Calculated properties

Compound  Space group  Case  lab value  Theory  Remark  Formation energy [eV/atom]
CdNi2Al  P4/mmm  -  -  LDA  -  -0.38
trigonal CdZn₂Se₂Te  #156  -  -  r²SCAN  -  -0.68
tetragonal K₃In₂Br₅  #139  -  -  r²SCAN  -  -1.57
monoclinic Ni₅Si₂  #15  -  Ni5Si2 (P321): formation enthalpy -302 kJ/mol, or -0.447 eV/atom (298 K)  MACE-MPA-0 (machine-learned potential)  -  -0.45
trigonal NbMoSi₂C₄  #156  P3m1 ordering, 10% unlike pairs  -  r²SCAN  -  0.03
monoclinic RbNaZnS₂  #15  -  -  HSE06  -  -1.12
Hf4Co3Au  Pm  -  -  r2SCAN+rVV10  doubtful: it includes the strain energy of another functional's geometry  -0.31
TiMo2TaSi4  Pmm2  -  -  LAK  doubtful: it includes the strain energy of another functional's geometry  -0.22
Co10FeCu  Cm  -  -  PBEsol  -  0.05
orthorhombic La₂Pt  #62  -  -  mBEEF  -  -0.94
trigonal Ag₂Si₃  #164  -  -  SCAN  doubtful: it includes the strain energy of another functional's geometry  0.45
monoclinic CsBiF₄  #5  -  -  LDA  doubtful  -2.82